Calculated properties

Q: What does revTPSS give for ordered Sc0.5Al0.25In0.25N [Cm, no. 8] (remark: doubtful: it includes the strain energy of another functional's geometry)?
A: The energy of mixing from Sc3InN4 and Al3InN4 in the C2/m structure is 46.11 meV/atom.